Simulation summary

DFT (r2SCAN) gives triclinic N3PTi (P-1) an average electron effective mass of 0.75 m₀.
DFT (r2SCAN) gives tetragonal Ac3MoN5 (I4/mcm) an average electron effective mass of 1.10 m₀.
DFT (r2SCAN) gives monoclinic Be2Se3Zn (Cc) an average electron effective mass of 0.38 m₀.
r2SCAN+rVV10 predicts that tetragonal Al2Te4Zn (I-4) has an average electron effective mass of 0.41 m₀.
r2SCAN+rVV10 predicts that orthorhombic BeBrCl (Ima2) has an average electron effective mass of 0.58 m₀.
r2SCAN+U predicts that tetragonal Na2O6TaU (P4mm) has an average electron effective mass of 3.10 m₀.
r2SCAN+rVV10 gives trigonal H6Na2O6Pt (P-3) an average electron effective mass of 1.50 m₀.
r2SCAN+rVV10 predicts that ScSeCl (Pmmn) has an average electron effective mass of 1.50 m₀.